- transgranular (lattice) diffusion of Al in fcc Cu: RPBE (remark: the same calculation in r2SCAN missed its lab check) relative energy of substitutional Al, referenced to the most stable Al state there 0.00 eV, energy of the Al–vacancy complex on Cu sites above the most stable Al configuration there 0.98 eV